DFT results

1. Tl4TmY3S8 (R-3m): r²SCAN+rVV10 nearest-neighbour Tm–S distance 2.71 angstrom, nearest-neighbour Y–S distance 2.74 angstrom, nearest-neighbour Tl–S distance 3.20 angstrom
2. Ca₃MgGa (Pm3̄m, No. 221): DFT (r2SCAN) nearest-neighbour Ca–Ga distance 3.24 angstrom, nearest-neighbour Ca–Mg distance 3.42 angstrom, dNN(Ca–Ca) 3.52 angstrom
3. Mn₅SiP₂ (Immm, No. 71): DFT (r2SCAN) nearest-neighbour Mn–P distance 2.32 angstrom, nearest-neighbour Mn–Si distance 2.61 angstrom
4. Zr₃PdIn₄ (P4/mmm, No. 123): DFT (r2SCAN) nearest-neighbour Pd–In distance 2.82 angstrom, nearest-neighbour Zr–In distance 3.10 angstrom
5. BaMg₃Pb₂ (C2/m, No. 12): DFT (r2SCAN) nearest-neighbour Mg–Pb distance 2.90 angstrom, nearest-neighbour Ba–Pb distance 3.66 angstrom
6. Ba5Ag2P (C2/c): DFT (r2SCAN) nearest-neighbour Ba–P distance 3.15 angstrom, nearest-neighbour Ba–Ag distance 3.33 angstrom
7. LaAgCdF₆ (P4₂nm, No. 102): DFT (r2SCAN) nearest-neighbour Cd–F distance 2.21 angstrom, nearest-neighbour La–F distance 2.33 angstrom, nearest-neighbour Ag–F distance 2.39 angstrom
8. RbRe₃Br₁₀ (C2/m, No. 12): r²SCAN+rVV10 dNN(Re–Re) 2.42 angstrom, nearest-neighbour Re–Br distance 2.43 angstrom, nearest-neighbour Rb–Br distance 3.32 angstrom
9. YInGaSn (Pmmm): DFT (r2SCAN) nearest-neighbour In–Sn distance 3.13 angstrom, nearest-neighbour Y–Ga distance 3.13 angstrom
10. Ca₃Ag₂F₈ (P2/m, No. 10): DFT (r2SCAN) nearest-neighbour Ag–F distance 2.21 angstrom, nearest-neighbour Ca–F distance 2.27 angstrom
11. MnPtZn (P-62m): DFT (r2SCAN) nearest-neighbour Pt–Zn distance 2.60 angstrom, nearest-neighbour Mn–Pt distance 2.72 angstrom
12. PdAgZn4 (Cmmm): DFT (r2SCAN) dNN(Zn–Zn) 2.61 angstrom, nearest-neighbour Ag–Zn distance 2.66 angstrom, nearest-neighbour Pd–Zn distance 2.66 angstrom